First-principles data

## MoS3 (Imma, no. 74)
HSEsol results
calculated band gap: 0.0 eV

## Hf2Ga2O7 (C2/m, no. 12)
GW (G₀W₀@r²SCAN) results
calculated band gap: 4.6 eV

## CaCu2Sn2 (C2/m), -0.5% uniaxial strain along [001]
DFT (LDA) results
calculated band gap: 0.0 eV

## V3HfS3Se5 (Pm, no. 6)
HISS results
calculated band gap: 0.0 eV

## Lu2YF3Br6 (C2/m, no. 12), uniaxial [001] strain of +1%
r²SCAN-L results
calculated band gap: 3.9 eV

## ordered Mg0.75Zn0.25O (P4/nmm, no. 129)
DD-RSH-CAM results
calculated band gap: 6.3 eV

## rhombohedral NaN3
hybrid DFT (HSE06) results
calculated band gap: 5.5 eV

## Pb2TeBr2 (R-3m, no. 166)
HISS results
calculated band gap: 2.4 eV